HSE06 (partly with r²SCAN force constants) + T-matrix and Boltzmann transport gives a substitutional Se impurity at the C site (Se$_{\mathrm{C}}$) in 4H-silicon carbide (polytype 4H, site C_h, q = +2, N$_{def}$ = 1E20 cm^-3, carrier scattering excluded, direction-averaged) (remark: the same calculation in r2SCAN missed its lab check on dopants that give free carriers) a lattice thermal conductivity at room temperature with defect scattering from the mass difference only of 202 W/m-K.